According to hybrid DFT (HSE06), Al_Zr-Ta_Hf in ordered Hf0.5Zr0.5O2 (space group Pc, No. 7) (polar orthorhombic phase, Hf and Zr in alternate (001) planes, charge +1, spin 1/2, about C1 symmetry, nucleus: Ta with 7 O at 1.93 to 2.22 Å, part of the defect, 3.25 Å from the atom with the most spin) (remark: transition-metal guests' couplings missed their lab check; a lower, rearranged state exists; the PAW potential made test molecules' isotropic parts too large; the isotropic part lacks core polarization; in a test radical the isotropic part was over 25% off the all-electron value) has an isotropic hyperfine interaction parameter for tantalum-181 of -4.70 MHz.